DFT results

When dissociative electron attachment to gas-phase Si₂F₆ yielding F⁻ and SiF₃SiF₂ (parent molecule: hexafluorodisilane) is calculated with ωB97M-V//ωB97X-D3(BJ) (remark: not checked against measurements), the thermochemical threshold energy at 0 K is 3.48 eV.

We ran rev-vdW-DF2 on Co(CH₂CHCH) adsorbed on (100)-oriented CoSi with Co/Si termination after predeposition of 15.4 Si atoms/nm² (1.17 nm² cell) (remark: the surface itself rearranges) and found that its shortest bond from adsorbate Co to surface Si is 2.22 Å, its shortest bond from adsorbate Co to surface Co is 2.60 Å, its shortest bond from adsorbate C to surface Si is 1.86 Å, its Co-C bond length within the adsorbate is 2.16 Å, its longest C-H bond length within the adsorbate is 1.10 Å and its longest C-C bond length within the adsorbate is 1.50 Å.

When a Ga atom (bonded to 4 O; 2.28 Å from the defect) at interstitial H (charge -1; as H on metal; nearest metals Ga at 1.6 Å, Ga at 2.3 Å, In at 2.5 Å, Ga at 3.0 Å and Ga at 3.2 Å) in amorphous InGaZnO4 (cooled at 270 K/ps) is calculated with HSE06 on r2SCAN geometries (remark: such values missed their lab check; a learned potential made the glass; usually not the lowest form at this charge), the quadrupole coupling C_Q of ⁷¹Ga is 24.7 MHz.

When H2 adsorbed on a full inhibitor layer of pivalic acid (bound by tBuCOOH + OH* → C5H9O2* + H2O; 2.8 per nm²) on amorphous SiO₂ surface bearing 4.1 OH groups per nm² (1.45 nm² cell) is calculated with r2SCAN+rVV10 (remark: one patch of a glass that a learned potential made; the slab has a lower form), the change in the cell's dipole moment on adsorption (positive if its positive end points outward) is -0.01 e Å, the zero-point correction to the adsorption energy is 0.05 eV and the harmonic entropy of adsorption (250 °C, 1 bar) is -70 J/(mol K).

When t-phase (P42/nmc) HfO₂ with Sn dopants on 3.12% of cation sites and non-charge-compensating vacancies on 1.56% of O sites (stress-free, one quasi-random Hf31SnO63 cell) is calculated with r2SCAN+rVV10, the effective coordination number of Sn is 4.0, the mean bond length of Sn is 2.173 Å, the effective coordination number of Hf is 6.4, the mean bond length of Hf is 2.130 Å, the effective coordination number of O is 3.2 and the mean bond length of O is 2.132 Å.

We ran DD-r2SCAN on substitutional Pb on the Hf site in baddeleyite-type HfO₂ (net spin 1 μB at charge +1 and 0 μB at charge 0) (remark: such values missed their lab check) and found that its effective phonon energy (charge +1, along the +1/0 configuration coordinate) is 26 meV, its relaxation energy (charge 0, from the geometry of charge +1) is 1.31 eV, its Huang Rhys factor (charge 0, from the geometry of charge +1) is 39, its effective phonon energy (charge 0, along the +1/0 configuration coordinate) is 29 meV and its emission width at 0 K (electron capture at charge +1) is 0.54 eV.

When H atom transfer from adsorbed AlHCl₂ to the Al-terminated Al₃Ti(110) surface, leaving AlCl₂* is calculated with harmonic transition-state theory on rev-vdW-DF2 (remark: this method missed its lab check on barriers), the log10 of the forward rate constant in s⁻¹ (200 °C) is 9.8, the log10 of the forward rate constant in s⁻¹ (300 °C) is 10.5, the log10 of the forward rate constant in s⁻¹ (400 °C) is 11.0, the log10 of the backward rate constant in s⁻¹ (300 °C, per site at unit coverages) is 10.1 and the log10 of the reaction probability per collision from the gas (300 °C) is 0.0.

We ran CCSD(T)//ωB97X-D3(BJ) on the gas-phase DEA channel Mg(CF₃)Cl + e⁻ → MgCl + CF₃⁻ (remark: not checked against measurements) and found that its thermochemical threshold energy at 0 K is 1.07 eV.

We ran RPBE ΔSCF on r2SCAN+rVV10 geometries on a surface Ru atom (bonded to 6 Al and 4 Ru, and to C and Si of the adsorbate; 0.2 Å above the adsorbate-free surface's top heavy atom) beside reacted SiMe3Cl (split into C2H6Si (on Ru), CH3 (on Ru) and Cl (on Al and Ru)) on RuAl(110) (clean surface) (coverage 1.00 per nm²) (remark: its lab check passed, but had no case like this; other products may be lower) and found that its core-level Ru 3d5/2 binding-energy shift (relative to the substrate's own line) is 0.43 eV.

When substitutional Li on the In site in bixbyite In₂O₃ in Ia-3, no. 206 (on the In site with 6 O neighbours at a mean 2.19 Å, net spin 1 μB at charge +1 and 0 μB at charge 0) is calculated with DD-r2SCAN + one-dimensional multiphonon theory with HSE06 coupling (remark: the same atoms are lower as another defect; the carrier changes its orbital on the way; other routes probably dominate; depends on where the coupling is taken; such values missed their lab check badly, and real capture can be far faster), the direct multiphonon capture cross-section at 300 K (electron capture at charge +1) is 3.6e-18 cm².

We ran DD-RSH-CAM on substitutional Nb on the Si site in 4H-CSi (on the 2a site with 4 C neighbours at a mean 1.88 Å) (remark: less sure for a partly filled d or f shell) and found that its transition level above valence band (+1/0) is 2.22 eV, its transition level below conduction band (+1/0) is 1.12 eV, its transition level above valence band (0/-1) is 2.89 eV and its transition level below conduction band (0/-1) is 0.44 eV.

When an isolated neutral Mn–Zn atom pair (lowest electronic state found, relative to the separate atoms) is calculated with scalar-relativistic ωB97M-V (remark: not checked against measurements), the interaction energy (2 Å apart) is 2.410 eV, the interaction energy (2.2 Å apart) is 1.256 eV, the interaction energy (2.4 Å apart) is 0.635 eV, the interaction energy (2.6 Å apart) is 0.302 eV and the interaction energy (2.8 Å apart) is 0.126 eV.

When the gas-phase reaction CH3CHNH → CH3CHN + H is calculated with RPBE//PBE0-D3(BJ), the reaction enthalpy at 298 K is 350.7 kJ/mol.

We ran r2SCAN on LaRhZn in Pnma, no. 62 (r2SCAN structure, axes b < a < c) and found that its product ρλ of resistivity and mean free path (constant mean free path, along a) is 28.5 ×10⁻¹⁶ Ω m², its product ρλ of resistivity and mean free path (constant mean free path, along b) is 16.4 ×10⁻¹⁶ Ω m², its product ρλ of resistivity and mean free path (constant mean free path, along c) is 35.1 ×10⁻¹⁶ Ω m² and its product ρλ of resistivity and mean free path (constant mean free path, from the conductivity's mean over directions) is 24.1 ×10⁻¹⁶ Ω m².

We ran transition-state theory on r2SCAN+rVV10 on the etch step *TiF + *O + HF(g) + HF(g) → *TiF-F + *O-H + HF(g) (HF splitting its H-F bond over TiF and O, with a second HF as the proton's relay) on rutile TiO₂(110) after surface fluorination to a terminal F coverage of 5.2/nm² and a bridging F coverage of 5.2/nm² (1.15 nm² cell) (remark: not checked against measurements; sensitive to the slab's thickness; the products lie above the transition state; the surface is metastable, as it has a lower form) and found that its log10 of the rate constant of crossing the barrier in s⁻¹ (from the adsorbed state, 25 °C) is -8.4, its log10 of the rate constant of crossing the barrier in s⁻¹ (from the adsorbed state, 250 °C) is -0.3 and its log10 of the rate constant of crossing the barrier in s⁻¹ (from the adsorbed state, 600 °C) is 3.9.

When a Cl atom (bonded to 3 Ir of the surface; one of 2 alike) of the adsorbed product of the step MoO2Cl* → MoO2* + Cl* (earlier: MoO2Cl2 dissociates at its bond to Cl) on bare Ir(111) (coverage 0.98 per nm²) is calculated with RPBE ΔSCF on r2SCAN+rVV10 geometries (remark: not checked against measurements; the product may have lower forms), the core-level Cl 2p3/2 binding-energy shift (relative to Cl bonded to Mo in gaseous MoO2Cl2, after adding the adsorbate-free surface's work function) is -2.28 eV.

When substitutional C on the Al site in AlAs is calculated with r2SCAN, the distance from the C atom to its nearest neighbour, As (charge +1) is 2.13 Å, the displacement of the C atom from the lattice site (charge +1) is 0.01 Å, the distance from the C atom to its nearest neighbour, As (charge 0) is 2.14 Å, the displacement of the C atom from the lattice site (charge 0) is 0.00 Å, the distance from the C atom to its nearest neighbour, As (charge -1) is 2.19 Å and the displacement of the C atom from the lattice site (charge -1) is 0.02 Å.

When one N atom replacing one O atom in amorphous In-Zn oxide (In:Zn atomic ratio 1:5) (at an O site originally bonded to Zn at 1.98 Å, Zn at 2.01 Å, In at 2.16 Å, In at 2.23 Å) is calculated with DD-PBE0 (remark: a learned potential made the glass; not checked against measurements, and a related check on crystals missed; a single hole may be bound too weakly; one site in one model), the effective correlation energy U is -0.07 eV.

We ran HSE06 + transition-state theory with a kT/h prefactor on normal O site near the interface of an amorphous SiO₂ film on amorphous InGaZnO₄ (5.6 Å into the amorphous SiO2 from interface 1, total charge +1, reaction: O-H → H on another O, sought towards the channel's middle) (remark: one path at one site in one model; not checked against measurements) and found that its log10 of the zero-point-corrected forward rate per second (at 125 °C) is 9.9 and its log10 of the zero-point-corrected forward rate per second (at 400 °C) is 11.3.

When gaseous VOF3 (from the crystal with space group P21/c, 4 formula units per primitive cell) is calculated with rev-vdW-DF2, the dipole moment is 0.46 D and the lowest harmonic wavenumber is 198 cm-1.

When an In atom (bonded to 5 O at 2.04 to 2.33 Å) in amorphous InZnO_x (In/Zn = 2/1) (defect-free, quenched sample 1) is calculated with r2SCAN with semicore states (remark: such values missed their lab check, which had only other elements; a learned potential made the glass), the quadrupole coupling C_Q of ¹¹⁵In is -172 MHz.

We ran TASK on r2SCAN geometries on the β polymorph of Ga₂O₃ (C2/m) with 6.3×10²⁰ aluminum atoms per cm³ in place of 1.67% of its gallium atoms (periodic array of neutral dopants, site beside 6 O, at the undoped r2SCAN lattice, site symmetry m, no spin-orbit coupling) (remark: not checked against measurements; another form is close in energy, and other methods may prefer it) and found that its number of free carriers per dopant in the host's bands is 0.00.

When a surface Ga atom (bonded to 3 As, and to C of the adsorbate; 0.1 Å below the adsorbate-free surface's top heavy atom) beside reacted GaMe3 (split into C2H6Ga (on As) and CH3 (on Ga)) on GaAs(110) (clean surface) (coverage 0.74 per nm²) is calculated with HSE06 ΔSCF on r2SCAN+rVV10 geometries (remark: its lab check passed, but had no case like this; its calibration, in a metal, may not carry over; other products may be lower), the core-level Ga 2p3/2 binding energy (from the vacuum level of the adsorbate-free surface, calibrated to one measured line) is 1121.43 eV.

When CH₃CH(CH₂)NC(CH₂)N(ads) → CH₃C(CH₂)NC(CH₂)N(ads) + H(ads) on NiSi(111) with mixed Ni/Si termination is calculated with rev-vdW-DF2 (remark: not checked against measurements), the reaction energy (each species adsorbed separately) is -0.01 eV.

We ran scalar-relativistic r2SCAN on an isolated pair of neutral Xe and Au atoms (lowest electronic state found, spin-unrestricted) and found that its expectation value of S² (2.6 Å apart) is 0.76 and its expectation value of S² (2.8 Å apart) is 0.75.

We ran r2SCAN+rVV10 on an inhibitor layer of pyridine (bound by pyridine → C5H4N* + ½ H2) on clean (100)-oriented TiN surface (1.78 nm² cell) (remark: this method missed its lab check on layers' densities and losses; its electronic state is in doubt) and found that its reaction energy per added molecule (from 3.4 to 3.9 per nm²) is -0.88 eV, its reaction energy per added molecule (from 3.9 to 4.5 per nm²) is -0.56 eV and its reaction energy per added molecule (from 4.5 to 5 per nm²) is -0.28 eV.

We ran RPBE on a single Nb adatom on a monolayer of Nb adopting the in-plane lattice of Mo(110) (remark: not checked against measurements; the added element's arrangement is assumed) and found that its hopping diffusion barrier in the easiest direction is 0.260 eV.

We ran ωB97M-V//ωB97X-D3(BJ) on the gas-phase addition MoOF4 + H2O → Mo(OH)2F4 (remark: not checked against measurements) and found that its reaction enthalpy at 298 K is 43.5 kJ/mol, its Gibbs energy of reaction at 100 °C and 1 bar is 97.3 kJ/mol, its Gibbs energy of reaction at 200 °C and 1 bar is 111.4 kJ/mol, its Gibbs energy of reaction at 300 °C and 1 bar is 125.3 kJ/mol and its Gibbs energy of reaction at 400 °C and 1 bar is 138.9 kJ/mol.

We ran DD-RSH-CAM on a Cr interstitial in AlSb (remark: a lower state may be missing; this method missed its lab check) and found that its highest stable charge is 1 e.

We ran HSE06 on H interstitial in amorphous In-Ga-Zn-O (In:Ga:Zn = 10:1:1) (177-atom sample no. 1, Fermi level at the conduction band minimum, against ½H2) (remark: a learned potential made the glass; the activation energy is too high, to judge by measurements) and found that its lowest formation energy plus long-range migration barrier (charge +1) is -0.15 eV.

We ran ωB97M-V//ωB97X-D3(BJ) on the reaction TaF₅(PH₃)(g) + e⁻ → TaF₄(PH₃)⁺(g) + F(g) + 2e⁻ (remark: not checked against measurements) and found that its thermochemical threshold energy at 0 K is 12.80 eV.

When the reaction C6H6N* + H2 → aniline + H* at a full inhibitor layer of aniline (bound by aniline + OH* → C6H6N* + H2O; 4.5 per nm²) on amorphous Al₂O₃ surface bearing 7.2 OH groups per nm² (1.11 nm² cell, gas at 10 Pa) is calculated with transition-state theory on ωB97M-V//r2SCAN+rVV10 (remark: r2SCAN+rVV10 missed its lab check on layers' densities and losses; one patch of a glass that a learned potential made; the loss may only thin the layer; the slab has a lower form), the log10 of the net rate per site in s⁻¹, ignoring competing reactions (150 °C) is -19.5, the log10 of the net rate per site in s⁻¹, ignoring competing reactions (250 °C) is -15.3, the log10 of the net rate per site in s⁻¹, ignoring competing reactions (350 °C) is -12.4 and the log10 of the net rate per site in s⁻¹, ignoring competing reactions (450 °C) is -10.3.